Computed values

rhombohedral AgNaTeI6 [No. 146] / HSE06+D3 / bulk modulus 9 GPa
orthorhombic In3Ir [No. 63], (010) surface plane, film thickness 9.6 Å / DFT-r2SCAN / density of states within about 0.2 eV of the Fermi level 0.453 states/eV per atom